{"compound": "amorphous InGaZnO4 (cooled at 270 K/ps)", "system": "O atom (neighbours Ga at 1.84 Å (which has 4 O), In at 2.07 Å (5 O), In at 2.17 Å (5 O)), defect-free, quenched sample 1, 1 eV broadening, energy scale calibrated to ZnO's measured peak", "method": "r2SCAN with half a core hole", "remark": "such values missed their lab check; a learned potential made the glass", "O K-edge absorption onset at a cross section of 0.25 Mb [eV]": 531.74, "center of mass of the O K-edge XAS spectrum between 528 and 548 eV [eV]": 538.74, "energy of the 1st of 5 peaks in the oxygen K-edge X-ray absorption spectrum [eV]": 533.6, "O K-edge NEXAFS peak energy (2nd peak out of 5) [eV]": 535.7, "O K-edge XANES peak position (peak 3 of 5) [eV]": 537.1, "position of the 4th of 5 absorption peaks at the O K edge [eV]": 540.6}